Calculated properties

We ran DFT (PBEsol) on Pd7Ge [Fm-3m] (+1.2% biaxial strain in the (001) plane) and found that its V/N is 14.6 Å³/atom. We ran r²SCAN+D3(BJ) on monoclinic N2SeS2O2 [C2/c] (remark: doubtful) and found that its formation energy from the elements is -0.18 eV atom⁻¹. When monoclinic TlCu3Se2 [C2/m] ((001) in-plane biaxial strain of +3%) is calculated with DFT (r2SCAN), the E_strain is 6.608 meV/atom and the direction-averaged in-plane stress σ_ip (positive for tension) is 1.706 GPa. When tetragonal MgCu2SnS4 [P-42m] is calculated with DFT (PBEsol), the formation energy from the elements is -0.63 eV atom⁻¹. When orthorhombic ordered CsCaP0.5As0.5 [Pmma] is calculated with DFT (PBEsol), the energy relative to the P4mm ordering is -0.751 meV/atom. When trigonal Ga3Se2S [P3m1] ((0001) in-plane biaxial strain of +1.5%) is calculated with TASK, the harmonic mean of the directional hole effective masses is 0.540 mₑ. When monoclinic RbNa2Tl3I6 [C2/m] is calculated with MS2 (remark: doubtful: it includes the strain energy of another functional's geometry), the formation energy from the elements is -1.07 eV atom⁻¹. We ran MACE-MPA-0+D3(BJ) (machine-learned potential) on triclinic CsRbLi2SnO4 [P-1] and found that its lowest Γ-point phonon frequency excluding acoustic modes (imaginary reported as negative) is 55.33 cm⁻¹.